We ran DFT (r2SCAN) on hexagonal BaZnCO3F2 (0001) [P63/m] (top layer ZnCO3, then F, from the bulk band edges) and found that its valence band maximum below the vacuum level is 7.00 eV.
When tetragonal VTaO5 [P4/n] is calculated with DFT (r2SCAN), the cohesive energy with SOC is 6.57 eV/atom.
When an O_i center in monoclinic TaLi5O5 [C2/m] is calculated with r2SCAN with HSE06 band edges, the (-/2-) level relative to the valence band maximum is 2.48 eV and the (-/2-) level's depth below the conduction band minimum is 2.88 eV.
We ran hybrid DFT (HSE06) on H_i-H_i in diamond (carbon) and found that its complex binding energy (energy cost of separating the pair) for (H_i–H_i)^{0} from H_i^{0} + H_i^{0} is 2.59 eV.
We ran DFT (r2SCAN) on rhombohedral Zn17La2 (11-20) [R-3m] (top layer a half-occupied layer of Zn, then Zn) and found that its electron work function is 4.26 eV.
When Sm on Ca's site in CaCuP [P63/mmc] is calculated with r2SCAN with HSE06 band edges (remark: 4f levels left out), the (+/0) level relative to the valence band maximum is 0.26 eV and the donor ionization energy (+/0) is 0.16 eV.
When the (001) surface of Ca3YTi4O12 [Pm] (ending in 2 O over Ca) is calculated with DFT (r2SCAN), the electron work function is 3.38 eV.
When a S_i center in cinnabar (mercuric sulfide) is calculated with r2SCAN+rVV10 with HSE06 band edges (remark: further charges may be stable), the (2+/0) level relative to the valence band maximum is 0.68 eV and the (2+/0) level's depth below the conduction band minimum is 1.53 eV.
We ran DFT (r2SCAN) on orthorhombic BiMg5Y6 (100) [Immm] (top layer BiMg5Y6, then BiMg5Y6) and found that its surface formation energy is 0.99 J/m2.
We ran PBE0 on C on O's site next to Ti on Hf's site in monoclinic HfO2 [P21/c] (remark: C_O–Ti_Hf(+6) may not be converged) and found that its (6+/4+) level relative to the valence band maximum is 2.48 eV.
We ran hybrid DFT (HSE06) on rhombohedral SiAsTe3 (10-17) [R-3] (top layer Te, then Te (out of SiTe), Si (out of SiTe), As, Te and Te, from the bulk band edges) and found that its valence band maximum below the vacuum level is 5.03 eV.
We ran r2SCAN with HSE06 band edges on a Si_P center in hexagonal AgCaP [P-62m] (site 1a at 0 0 0, in the growth that favours it most) and found that its E_form at the VBM (q = 0) is 0.62 eV and its E_form at the VBM (q = -1) is 0.65 eV.